Simulation summary

Mg$_{2}$CdO$_{3}$ (No. 164), at 6 GPa
functional: DFT (LDA)
atomic volume: 9.9 Å3/atom

ordered AlP$_{0.4}$As$_{0.4}$Sb$_{0.2}$ (No. 44)
functional: PET-OMAD-S (machine-learned potential)
atomic volume: 23.0 Å3/atom

ordered Mg$_{0.5}$Hg$_{0.5}$SnAs$_{2}$ (No. 82)
functional: HSEsol
atomic volume: 27.2 Å3/atom

YScSe$_{2}$O$_{6}$F$_{2}$ (No. 6)
functional: DFT (r2SCAN)
remark: without LO-TO splitting
highest Γ-point phonon frequency: 879 cm-1